Calculated properties

compound & space group & functional & HSE06 hole DOS mass [m0] \\
\hline
orthorhombic ScInS$_3$ & Cmc2$_1$ & HSE06 with spin-orbit coupling where it matters, at 300 K & 0.91 \\